According to r2SCAN, Ca at the Σ3 (111)[1-10] symmetric tilt grain boundary in bcc Mo (substituting on the most open Mo site, one solute atom per 0.69 nm²) (remark: this method missed its lab check) has an E_seg relative to a substitutional site in bulk Mo (negative if bound) of -1.29 eV.
At the r2SCAN level, interfacial Mn in the Mo(110)/N-TiN(111) coincidence interface (N-terminated TiN) (substituting on the most open Mo site, one solute atom per 0.98 nm², matched at 14:13 surface cells, rotated by 0.8°, TiN strained by 0.2% and -2.7%) (remark: not checked against measurements; an idealized interface, with no sites tried inside the TiN) shows an E_seg relative to a substitutional site in bulk Mo (negative if bound) of -0.10 eV.
According to r2SCAN, Zn at the Mo/β-Si3N4 coincidence phase boundary, (110) plane of Mo against (0001) plane of β-Si3N4 (one solute atom per 1.05 nm², matched at 15:2 surface cells, rotated by 19.5°, Si3N4 strained by 3.6% and 1.5%) (remark: not checked against measurements; an idealized interface, with no sites tried inside the Si3N4) has a segregation energy at the most stable site, relative to a substitutional site in bulk Mo (negative = favorable segregation) of -0.77 eV.
At the r2SCAN level, tin segregated at the Mo(110)∥Si-terminated 3C-SiC(111) coincidence interface (substituting on the most compressed Mo site, one solute atom per 0.84 nm², matched at 6:5 surface cells, rotated by 19.5°, SiC strained by 2.3% and 0.2%) (remark: not checked against measurements; an idealized interface, with no sites tried inside the SiC) shows an E_seg relative to a substitutional site in bulk Mo (negative if bound) of -0.06 eV.